Simulation summary

With DD-r²SCANH with spin-orbit coupling, we obtain for rhombohedral ScSiSe<sub>3</sub> (R-3, No. 148) a calculated energy gap of 2.26 eV.